Computed values

With PET-MAD, we obtain for a (100)-oriented surface of half-Heusler TbNiBi a ΔE_ads of undissociated CH₄ (relaxed and computed with an ML potential) of -0.31 eV and a MLIP energy of adjacent coadsorbed CH₄ fragments (MLIP-relaxed structures) of -0.67 eV.
Calculations on the (013) surface of MgPtAu [Pnma] with PET-MAD yield a ΔE_ads of undissociated CH₄ (relaxed and computed with an ML potential) of -0.26 eV and a MLIP energy of adjacent coadsorbed CH₄ fragments (MLIP-relaxed structures) of -0.08 eV.
With PET-MAD, we obtain for a (112̄1)-oriented surface of ScIrAs [P6̄2m] a ΔE_ads of undissociated CH₄ (relaxed and computed with an ML potential) of -0.32 eV and a MLIP energy of adjacent coadsorbed CH₄ fragments (MLIP-relaxed structures) of -0.28 eV.